Computed values

formula  symmetry  theory  in-plane ρλ product [10⁻¹⁶ Ω m²]  c-axis resistivity scaling figure of merit (ρ0λ) [10⁻¹⁶ Ω m²]
TiWSi  I4mm, #107  r2SCAN  19.03  14.63